DFT results

a-InGaZnO4 (cooling rate 270 K/ps), O atom (bonded to 2 Ga and 2 Zn at 1.99 to 2.19 Å), defect-free, quenched sample 6
functional: HSE06 on r2SCAN geometries
remark: such values missed their lab check; a learned potential made the glass
quadrupole coupling C_Q of ¹⁷O: 2.46 MHz